Computed values

| crystal | symmetry | case | observed | functional | computed energy gap [eV] |
|---|---|---|---|---|---|
| CuScAl<sub>4</sub>O<sub>8</sub> | R3m | - | - | HSEsol | 3.00 |
| MgSe (magnesium selenide) | P4<sub>2</sub>/mnm | - | MgSe (zinc blende, F-43m): band gap = 4.05 eV (300 K) | DFT (LDA) | 2.49 |
| EuMgZnAl | F-43m | under 1.5 GPa pressure | - | DFT-r2SCAN | 0.00 |
| Rh<sub>2</sub>CuSn | I4/mmm | - | - | PBEsol+DMFT | 0.00 |
| MgCu2In2S5 | Cm | - | - | DFT-HSE06 | 1.30 |
| LiGaSeS | I2<sub>1</sub>2<sub>1</sub>2<sub>1</sub> | - | - | DFT-HSE06 | 3.66 |
| Zn<sub>4</sub>Se<sub>3</sub>Te | Pmm2 | - | - | RS-DDH | 2.31 |
| griceite (lithium fluoride) | - | biaxial ε<sub>∥</sub> = -1.6%, (110) plane | unstrained LiF (Fm-3m): band gap = 13.6 eV (direct) | DFT (LDA) | 9.42 |
| CdZnSnSe<sub>4</sub> | I-4 | - | - | SCAN+rVV10 | 1.19 |
| RbLiZnS<sub>2</sub> | C2/c | - | - | DFT-HSE06 | 3.83 |
| PdCu2 | C2/m | -1.2% uniaxial strain along [100] | - | DFT-HSE06 | 0.00 |
| PtIrCu<sub>2</sub> | Fm-3m | - | - | DFT-PBEsol | 0.00 |